Simulation summary

1. β-CoHO2: r²SCAN+U energy spacing of the two uppermost valence bands 0.52 eV